Simulation summary

* zirconium disilicide (ZrSi2) in Cmcm, free-standing (010) slab, 0.99 nm thick,, 6 atomic layers, Si termination top and bottom, bulk-truncated d_12(Si–Zr) = 2.14 Å: r²SCAN Fermi-level DOS per atom 0.869 states/(eV atom)